We ran a mean-field microkinetic model on r2SCAN+rVV10//rev-vdW-DF2 (worse than guessing on published processes) on thermal ALD of RhSi on Si-terminated MnP-type RhSi(011) (axes b < a < c) from RhCp(CO)2, then SiHCl3, then H2 (doses: 10 Pa for 2 s then 100 Pa for 10 s then 100 Pa for 10 s, with 5 s purges) (remark: this model missed its lab check; the model has no sink for the precursor's carbon, so any that stays limits growth; some by-products' volatility is assumed; no growth of RhSi; that may be false, as this functional puts deposition too far uphill; not yet steady) and found that its net Rh GPC at 200 °C is 0.00 atoms/nm² and its net Si GPC at 200 °C is 0.00 atoms/nm². We ran a mean-field microkinetic model on r2SCAN+rVV10//rev-vdW-DF2 (worse than guessing on published processes) on thermal-mode ALD Rh on Rh(111) (precursor: Rh(CH2CHCH2)3, co-reactant: O2) (doses: 10 Pa for 2 s then 100 Pa for 10 s, with 5 s purges) (remark: this model missed its lab check; depends on steps whose barriers are unknown; the model has no sink for the precursor's carbon, so any that stays limits growth; the slab's lower magnetic state isn't used; self-limited growth, with solid C favoured) and found that its net Rh GPC at 200 °C is 1.4 atoms/nm².